Relaxed structures from a DFT study of interstitial Cu at the Ga core of the Lomer edge dislocation in GaP (F-43m)

They can include metastable forms and reference structures, such as a clean host or a free molecule. Learned potentials proposed many of the starting structures, and made any amorphous part.

The defect in the dipole's cell (CuGa280P280, charge +1), relaxed in r2SCAN:
561
Lattice="19.1433 -19.3605 -1.9294 19.1434 19.3605 1.9258 0 0 15.4207" pbc="T T T"
Ga 19.134 -17.303 -0.004
P 17.341 -15.864 -0.003
P 21.131 -15.912 -0.006
Ga 19.646 -11.77 -0.004
Ga 23.48 -11.805 -0.007
Ga 15.901 -11.667 -0.001
Ga 12.141 -11.503 0
P 25.484 -10.464 -0.009
P 21.585 -10.388 -0.005
P 14.072 -10.255 0.001
P 17.813 -10.333 -0.001
P 10.205 -10.247 0.001
Ga 8.293 -6.406 0.002
Ga 12.118 -6.413 0.003
Ga 15.877 -6.312 0
Ga 19.605 -6.232 -0.003
Ga 23.458 -6.217 -0.006
Ga 27.383 -6.135 -0.008
Ga 31.32 -6.135 -0.008
P 10.209 -5.152 0.004
P 6.465 -5.005 0.002
P 13.957 -5.023 0.003
P 17.67 -4.852 -0.002
P 21.478 -4.835 -0.004
P 25.361 -4.778 -0.006
P 33.341 -4.777 -0.007
P 29.351 -4.664 -0.007
Ga 11.481 -1.226 0.028
Ga 15.213 -0.878 0.004
Ga 5.269 -0.796 -0.012
Ga 1.439 -0.718 -0.004
Ga 18.985 -0.729 -0.003
Ga 22.851 -0.676 -0.004
Ga 35.853 -0.673 -0.006
Ga 26.791 -0.579 -0.005
Ga 31.912 -0.578 -0.006
Ga 8.974 -1.099 0.054
Cu 10.917 1.118 0.907
P 9.928 2.94 1.827
P 18.767 -18.649 1.924
Ga 21.375 -14.551 1.923
Ga 17.57 -14.506 1.925
P 23.383 -13.195 1.924
P 19.528 -13.134 1.925
P 15.827 -12.989 1.928
Ga 10.205 -8.959 1.929
Ga 14.066 -8.965 1.929
Ga 17.822 -8.996 1.927
Ga 21.599 -9.002 1.923
Ga 25.484 -9.033 1.919
P 8.273 -7.694 1.929
P 12.14 -7.698 1.931
P 15.945 -7.622 1.929
P 19.692 -7.595 1.926
P 23.533 -7.62 1.921
P 27.418 -7.574 1.918
Ga 10.207 -3.881 1.932
Ga 6.578 -3.691 1.923
Ga 13.856 -3.734 1.936
Ga 17.504 -3.512 1.933
Ga 21.307 -3.463 1.925
Ga 25.236 -3.38 1.922
Ga 33.471 -3.378 1.921
Ga 29.354 -3.231 1.921
P 8.47 -2.404 1.938
P 4.902 -2.125 1.924
P 19.307 -2.075 1.928
P 23.16 -2.038 1.924
P 35.546 -2.036 1.922
P 27.16 -1.931 1.923
P 31.545 -1.932 1.922
Ga 7.686 1.871 1.914
Ga 3.811 2.013 1.924
Ga 16.639 2.001 1.934
Ga 20.433 2.055 1.927
Ga 24.192 2.118 1.925
Ga 34.51 2.118 1.923
Ga 27.703 2.577 1.925
Ga 30.996 2.575 1.924
P 5.866 3.357 1.919
P 14.581 3.39 1.929
P 18.437 3.453 1.927
P 22.218 3.499 1.926
P 25.764 3.778 1.925
P 32.934 3.775 1.925
P 29.349 4.124 1.925
Ga 8.257 7.409 1.915
Ga 12.139 7.4 1.915
Ga 16.066 7.559 1.924
Ga 19.907 7.595 1.925
Ga 23.652 7.698 1.926
Ga 27.411 7.859 1.926
P 10.202 8.867 1.918
P 14.059 8.891 1.921
P 17.966 8.973 1.924
P 21.741 9.033 1.925
P 25.482 9.108 1.926
Ga 16.102 13.146 1.923
Ga 19.96 13.14 1.924
Ga 23.688 13.065 1.926
P 18.081 14.53 1.923
P 21.894 14.523 1.923
P 11.979 -2.439 1.951
P 15.533 -2.164 1.954
Ga 13.066 1.673 1.98
P 25.491 -10.47 3.842
Ga 23.459 -6.217 3.85
Ga 27.384 -6.136 3.847
Ga 31.321 -6.135 3.847
P 25.363 -4.778 3.849
P 33.341 -4.777 3.849
P 29.352 -4.664 3.848
Ga 35.856 -0.673 3.85
P 7.381 0.519 3.84
Ga 10.182 4.385 3.832
P 8.237 5.939 3.83
P 12.155 5.927 3.828
Ga 10.206 10.315 3.845
Ga 14.07 10.326 3.848
P 16.022 11.74 3.85
P 12.138 11.786 3.848
Ga 19.154 -17.303 3.851
P 17.354 -15.866 3.852
P 21.167 -15.918 3.85
Ga 19.648 -11.769 3.853
Ga 23.483 -11.804 3.85
Ga 15.902 -11.666 3.855
Ga 12.142 -11.502 3.856
P 21.587 -10.388 3.852
P 14.073 -10.254 3.857
P 17.814 -10.332 3.856
P 10.205 -10.246 3.858
Ga 8.292 -6.404 3.856
Ga 12.117 -6.412 3.86
Ga 15.877 -6.312 3.86
Ga 19.606 -6.233 3.856
P 10.208 -5.151 3.861
P 6.465 -5.003 3.85
P 13.958 -5.026 3.867
P 17.672 -4.854 3.864
P 21.48 -4.835 3.853
Ga 11.423 -1.171 3.856
Ga 8.991 -1.149 3.857
Ga 5.294 -0.79 3.855
Ga 15.181 -0.843 3.898
Ga 1.445 -0.718 3.854
Ga 18.988 -0.727 3.859
Ga 22.853 -0.676 3.853
Ga 26.792 -0.579 3.851
Ga 31.913 -0.578 3.85
P 13.096 0.445 3.933
P 3.489 0.664 3.853
P 16.943 0.656 3.865
P 20.799 0.71 3.856
P 24.671 0.785 3.853
P 34.034 0.785 3.851
P 28.23 1.296 3.852
P 30.469 1.295 3.852
Ga 6.116 4.717 3.851
Ga 14.282 4.732 3.881
Ga 18.179 4.813 3.859
Ga 21.985 4.857 3.855
Ga 25.662 5.098 3.853
Ga 33.035 5.096 3.853
Ga 29.349 5.37 3.853
P 16.167 6.167 3.857
P 20.027 6.229 3.855
P 23.727 6.374 3.854
P 27.418 6.578 3.854
P 31.279 6.578 3.854
Ga 17.959 10.363 3.852
Ga 21.737 10.373 3.853
Ga 25.49 10.401 3.854
P 23.614 11.748 3.852
P 19.866 11.772 3.851
Ga 18.261 15.904 3.851
Ga 22.08 15.877 3.852
P 20.259 17.293 3.851
P 18.775 -18.648 5.779
Ga 21.385 -14.551 5.777
Ga 17.574 -14.505 5.78
P 23.397 -13.203 5.774
P 19.534 -13.136 5.78
P 15.83 -12.99 5.783
Ga 10.204 -8.956 5.785
Ga 14.064 -8.963 5.785
Ga 17.821 -8.995 5.784
Ga 21.599 -9.002 5.78
Ga 25.488 -9.036 5.771
P 8.273 -7.691 5.785
P 12.138 -7.696 5.788
P 15.945 -7.622 5.788
P 19.693 -7.595 5.784
P 23.535 -7.621 5.776
P 27.42 -7.575 5.772
Ga 10.206 -3.866 5.784
Ga 6.578 -3.697 5.779
Ga 13.839 -3.712 5.79
Ga 17.497 -3.504 5.795
Ga 21.304 -3.461 5.781
Ga 25.235 -3.379 5.777
Ga 33.472 -3.379 5.777
Ga 29.354 -3.231 5.776
P 8.455 -2.405 5.779
P 11.967 -2.415 5.784
P 15.53 -2.158 5.818
P 4.905 -2.127 5.78
P 19.305 -2.074 5.786
P 23.159 -2.038 5.781
P 35.547 -2.036 5.777
P 27.159 -1.931 5.778
P 31.545 -1.932 5.777
Ga 7.824 1.82 5.772
Ga 12.582 1.843 5.804
Ga 3.863 2.011 5.778
Ga 16.556 2.01 5.788
Ga 20.406 2.058 5.782
Ga 24.183 2.119 5.781
Ga 34.518 2.119 5.778
Ga 27.7 2.577 5.78
Ga 30.998 2.576 5.78
P 10.21 2.948 5.767
P 5.969 3.329 5.775
P 14.448 3.329 5.786
P 18.391 3.443 5.784
P 22.203 3.496 5.782
P 25.76 3.777 5.781
P 32.939 3.774 5.78
P 29.349 4.124 5.781
Ga 8.266 7.397 5.763
Ga 12.139 7.393 5.764
Ga 16.072 7.562 5.783
Ga 19.909 7.597 5.782
Ga 23.653 7.699 5.782
Ga 27.412 7.86 5.782
P 10.204 8.863 5.768
P 14.06 8.887 5.771
P 17.97 8.976 5.781
P 21.743 9.034 5.781
P 25.483 9.109 5.782
Ga 16.102 13.146 5.778
Ga 19.96 13.14 5.779
Ga 23.69 13.066 5.778
P 18.081 14.529 5.779
P 21.894 14.522 5.779
Ga 19.157 -17.302 7.706
P 17.356 -15.866 7.707
P 21.171 -15.918 7.704
Ga 19.648 -11.769 7.707
Ga 23.487 -11.808 7.701
Ga 15.901 -11.666 7.711
Ga 12.141 -11.501 7.711
P 25.49 -10.466 7.699
P 21.589 -10.391 7.705
P 14.071 -10.254 7.713
P 17.813 -10.332 7.711
P 10.204 -10.245 7.713
Ga 8.294 -6.4 7.712
Ga 12.115 -6.405 7.714
Ga 15.87 -6.306 7.714
Ga 19.602 -6.229 7.712
Ga 23.457 -6.215 7.703
Ga 27.383 -6.136 7.701
Ga 31.32 -6.136 7.701
P 10.206 -5.143 7.713
P 6.461 -5.007 7.709
P 13.953 -5.017 7.718
P 17.668 -4.851 7.721
P 21.477 -4.834 7.707
P 25.362 -4.778 7.704
P 33.341 -4.778 7.704
P 29.351 -4.664 7.703
Ga 8.993 -1.175 7.715
Ga 11.415 -1.177 7.714
Ga 5.306 -0.79 7.706
Ga 15.106 -0.79 7.722
Ga 1.453 -0.716 7.707
Ga 18.963 -0.719 7.71
Ga 22.843 -0.674 7.707
Ga 35.86 -0.673 7.705
Ga 26.788 -0.578 7.706
Ga 31.914 -0.578 7.705
P 7.41 0.514 7.705
P 13 0.513 7.719
P 3.504 0.666 7.707
P 16.91 0.664 7.713
P 20.782 0.712 7.709
P 24.663 0.786 7.708
P 34.037 0.785 7.705
P 28.229 1.296 7.707
P 30.468 1.294 7.707
Ga 10.208 4.443 7.688
Ga 6.14 4.713 7.701
Ga 14.272 4.72 7.711
Ga 18.172 4.813 7.71
Ga 21.982 4.858 7.709
Ga 25.66 5.098 7.709
Ga 33.037 5.096 7.708
Ga 29.349 5.371 7.708
P 8.245 5.956 7.693
P 12.168 5.958 7.699
P 16.159 6.16 7.707
P 20.023 6.228 7.709
P 23.725 6.374 7.709
P 27.418 6.579 7.71
P 31.28 6.578 7.71
Ga 10.207 10.314 7.698
Ga 14.069 10.325 7.701
Ga 17.961 10.365 7.708
Ga 21.739 10.375 7.708
Ga 25.49 10.403 7.71
P 16.022 11.74 7.704
P 23.615 11.749 7.707
P 12.138 11.786 7.702
P 19.867 11.773 7.707
Ga 18.261 15.904 7.707
Ga 22.081 15.878 7.707
P 20.26 17.293 7.707
P 18.773 -18.648 9.633
Ga 21.383 -14.552 9.631
Ga 17.573 -14.506 9.634
P 23.394 -13.201 9.628
P 19.532 -13.137 9.633
P 15.829 -12.991 9.637
Ga 10.203 -8.954 9.641
Ga 14.061 -8.96 9.64
Ga 17.816 -8.992 9.638
Ga 21.597 -9.002 9.631
Ga 25.482 -9.028 9.623
P 8.273 -7.687 9.642
P 12.136 -7.691 9.644
P 15.939 -7.616 9.643
P 19.691 -7.596 9.636
P 23.53 -7.617 9.629
P 27.418 -7.573 9.628
Ga 10.205 -3.866 9.642
Ga 6.573 -3.704 9.64
Ga 13.836 -3.707 9.644
Ga 17.476 -3.485 9.64
Ga 21.297 -3.459 9.634
Ga 25.231 -3.379 9.632
Ga 33.472 -3.379 9.631
Ga 29.352 -3.231 9.631
P 8.448 -2.415 9.645
P 11.963 -2.415 9.644
P 4.907 -2.127 9.633
P 15.503 -2.129 9.645
P 19.295 -2.069 9.637
P 23.153 -2.037 9.634
P 35.547 -2.036 9.632
P 27.157 -1.931 9.633
P 31.545 -1.932 9.632
Ga 7.841 1.837 9.625
Ga 12.556 1.845 9.632
Ga 3.869 2.014 9.632
Ga 16.54 2.018 9.635
Ga 20.398 2.06 9.636
Ga 24.179 2.12 9.635
Ga 34.519 2.119 9.633
Ga 27.699 2.577 9.635
Ga 30.997 2.575 9.635
P 10.204 2.977 9.617
P 5.975 3.332 9.629
P 14.432 3.331 9.634
P 18.383 3.443 9.637
P 22.198 3.496 9.636
P 25.758 3.776 9.636
P 32.939 3.773 9.635
P 29.348 4.123 9.635
Ga 8.266 7.406 9.622
Ga 12.145 7.41 9.626
Ga 16.07 7.558 9.633
Ga 19.909 7.597 9.637
Ga 23.653 7.7 9.637
Ga 27.411 7.861 9.637
P 10.205 8.871 9.627
P 14.065 8.895 9.631
P 17.968 8.973 9.635
P 21.743 9.036 9.637
P 25.482 9.111 9.638
Ga 16.101 13.145 9.633
Ga 19.96 13.141 9.635
Ga 23.688 13.063 9.635
P 18.08 14.529 9.634
P 21.894 14.522 9.634
P 25.479 -10.455 11.549
Ga 10.201 4.448 11.536
Ga 19.15 -17.303 11.561
P 17.352 -15.866 11.562
P 21.162 -15.917 11.558
Ga 19.645 -11.769 11.56
Ga 23.478 -11.802 11.553
Ga 15.9 -11.667 11.564
Ga 12.14 -11.502 11.565
P 21.583 -10.387 11.558
P 14.07 -10.255 11.565
P 17.811 -10.333 11.563
P 10.204 -10.246 11.566
Ga 8.293 -6.399 11.571
Ga 12.113 -6.403 11.572
Ga 15.865 -6.302 11.572
Ga 19.601 -6.23 11.561
Ga 23.456 -6.216 11.558
Ga 27.382 -6.135 11.557
Ga 31.32 -6.135 11.558
P 10.204 -5.138 11.575
P 6.47 -4.993 11.582
P 13.946 -5.008 11.577
P 17.665 -4.85 11.56
P 21.475 -4.834 11.561
P 25.36 -4.778 11.559
P 33.341 -4.778 11.559
P 29.351 -4.664 11.558
Ga 8.986 -1.166 11.568
Ga 11.404 -1.155 11.553
Ga 5.301 -0.788 11.556
Ga 15.104 -0.784 11.563
Ga 1.451 -0.717 11.562
Ga 18.962 -0.719 11.563
Ga 22.842 -0.674 11.562
Ga 35.859 -0.673 11.559
Ga 26.787 -0.578 11.561
Ga 31.913 -0.578 11.56
P 7.402 0.52 11.552
P 12.997 0.524 11.561
P 3.499 0.667 11.559
P 16.909 0.667 11.562
P 20.78 0.713 11.563
P 24.662 0.786 11.562
P 34.036 0.785 11.56
P 28.228 1.296 11.562
P 30.467 1.294 11.562
Ga 6.136 4.717 11.553
Ga 14.269 4.725 11.552
Ga 18.169 4.812 11.562
Ga 21.98 4.857 11.563
Ga 25.659 5.098 11.563
Ga 33.036 5.095 11.562
Ga 29.348 5.37 11.563
P 8.239 5.963 11.552
P 12.164 5.961 11.555
P 16.158 6.161 11.561
P 20.021 6.226 11.564
P 23.724 6.373 11.563
P 27.417 6.578 11.564
P 31.279 6.577 11.564
Ga 10.207 10.318 11.556
Ga 14.069 10.327 11.56
Ga 17.96 10.363 11.561
Ga 21.741 10.378 11.565
Ga 25.491 10.405 11.565
P 16.023 11.74 11.562
P 12.138 11.787 11.559
P 19.867 11.772 11.562
P 23.618 11.755 11.569
Ga 18.261 15.904 11.561
Ga 22.081 15.878 11.561
P 20.261 17.294 11.56
P 18.763 -18.649 13.488
Ga 21.37 -14.551 13.486
Ga 17.567 -14.506 13.49
P 23.375 -13.192 13.48
P 19.524 -13.134 13.488
P 15.825 -12.99 13.491
Ga 10.204 -8.958 13.495
Ga 14.064 -8.964 13.494
Ga 17.821 -8.996 13.491
Ga 21.597 -9.002 13.487
Ga 25.483 -9.031 13.483
P 8.273 -7.693 13.495
P 12.138 -7.698 13.495
P 15.944 -7.622 13.493
P 19.691 -7.595 13.489
P 23.531 -7.619 13.486
P 27.417 -7.573 13.485
Ga 10.196 -3.866 13.506
Ga 6.591 -3.676 13.513
Ga 13.832 -3.704 13.509
Ga 17.494 -3.506 13.487
Ga 21.302 -3.462 13.488
Ga 25.233 -3.38 13.487
Ga 33.471 -3.378 13.486
Ga 29.353 -3.231 13.486
P 8.476 -2.37 13.532
P 11.949 -2.4 13.489
P 15.523 -2.152 13.472
P 4.9 -2.127 13.483
P 19.3 -2.073 13.488
P 23.156 -2.038 13.488
P 35.546 -2.036 13.486
P 27.158 -1.931 13.488
P 31.544 -1.932 13.487
Ga 7.807 1.831 13.478
Ga 12.568 1.875 13.458
Ga 3.855 2.011 13.487
Ga 16.55 2.011 13.486
Ga 20.403 2.058 13.49
Ga 24.181 2.119 13.49
Ga 34.516 2.118 13.488
Ga 27.698 2.577 13.49
Ga 30.996 2.575 13.49
P 10.189 2.974 13.473
P 5.958 3.337 13.482
P 14.444 3.339 13.483
P 18.386 3.443 13.492
P 22.2 3.496 13.491
P 25.758 3.776 13.49
P 32.937 3.774 13.49
P 29.348 4.123 13.49
Ga 8.249 7.424 13.47
Ga 12.136 7.401 13.489
Ga 16.068 7.561 13.487
Ga 19.908 7.597 13.489
Ga 23.652 7.699 13.49
Ga 27.411 7.86 13.491
P 10.201 8.871 13.484
P 14.059 8.891 13.489
P 17.967 8.974 13.489
P 21.742 9.034 13.49
P 25.482 9.11 13.491
Ga 16.102 13.146 13.489
Ga 19.96 13.139 13.489
Ga 23.695 13.071 13.499
P 18.081 14.529 13.489
P 21.894 14.521 13.488
P 7.338 0.531 15.413
P 13.096 0.501 15.37
P 3.476 0.667 15.415
P 16.934 0.663 15.416
P 20.794 0.711 15.417
P 24.668 0.785 15.417
P 34.032 0.785 15.415
P 28.229 1.296 15.417
P 30.468 1.295 15.417
Ga 10.119 4.46 15.376
Ga 6.106 4.723 15.406
Ga 14.265 4.731 15.393
Ga 18.174 4.813 15.415
Ga 21.983 4.857 15.418
Ga 25.66 5.098 15.418
Ga 33.034 5.095 15.417
Ga 29.347 5.37 15.418
P 12.139 5.938 15.418
P 8.201 5.986 15.393
P 16.158 6.164 15.415
P 20.023 6.228 15.417
P 23.725 6.374 15.418
P 27.417 6.578 15.419
P 31.278 6.577 15.418
Ga 10.205 10.317 15.412
Ga 14.069 10.327 15.415
Ga 17.959 10.363 15.417
Ga 21.737 10.374 15.419
Ga 25.49 10.401 15.42
P 16.022 11.741 15.416
P 23.614 11.748 15.421
P 12.137 11.787 15.414
P 19.866 11.772 15.417
Ga 18.261 15.904 15.416
Ga 22.079 15.875 15.413
P 20.259 17.293 15.415
